First-principles data

We ran PBE on LiInSeTe (I2₁2₁2₁, orthorhombic) (-0.75% biaxial strain parallel to (001)) and found that its direction-averaged hole mass mh (harmonic mean) is 0.393 m0, its energy difference ΔE with respect to the unstrained lattice is 0.373 meV/atom and its mean in-plane normal stress in the tension-positive convention is -0.238 GPa. When PbHg₃SeTe₃ (P4/mmm, tetragonal) is calculated with PBEsol, the density of states within about 0.2 eV of the Fermi energy is 0.473 states/eV per atom. When ordered GeS₀.₂Te₀.₈ (I4/mmm, tetragonal) is calculated with PET-OMat-S (machine-learned potential), the cell volume per atom is 26.0 Å³ per atom. When YCo₄Al₈ (I4/mmm, tetragonal) is calculated with PET-OMat-S (machine-learned potential), the cell volume per atom is 14.3 Å³ per atom. We ran LDA on LuAlO₃ (R3c, rhombohedral) and found that its CBM effective mass is 0.40 m0. When AuAg₂Cd (Fm3̄m, cubic) is calculated with WC, the density of states within about 0.2 eV of the Fermi energy is 0.277 states/eV per atom and the mean magnitude of the group velocity on the Fermi surface is 13.57 10⁵ m/s. When As4S3Te3 (C2/m) is calculated with PET-OMat-S (machine-learned potential) (remark: doubtful: it includes the strain energy of another functional's geometry), the formation enthalpy is 0.04 eV atom⁻¹. We ran PBEsol on NbVO₄ (I4₁md, tetragonal) and found that its a-axis length is 6.625 Å, its lattice parameter c is 5.887 Å, its density is 5.343 g/cm³, its mean nearest-neighbour distance is 1.948 Å, its shortest V–neighbor distance in the first coordination shell is 1.950 Å and its longest center-to-vertex distance in the V coordination polyhedron is 2.009 Å. We ran r2SCAN on In₂O₃ (R3̄, rhombohedral) ([0001], [112̄0] shear strain component = +1.8%) and found that its energy difference ΔE with respect to the unstrained lattice is 0.688 meV/atom and its τ_shear is 0.911 GPa. When Ni9Al3C (P4/mmm) (+2.4% biaxial strain in the (001) plane, other dimensions held) is calculated with PBE, the computed bandgap is 0.00 eV. When ilmenite-type MnNiO₃ (R3̄, rhombohedral) is calculated with r2SCAN, the highest spin moment of any atom is 2.774 μB. Experimentally, it has an ordered moment of 2.2 μB (for Mn, neutron diffraction). When cotunnite-type BaH₂ is calculated with TPSS (remark: doubtful: it includes the strain energy of another functional's geometry), the relative energy E_rel (reference: P63/mmc structure) is -10.37 meV/atom.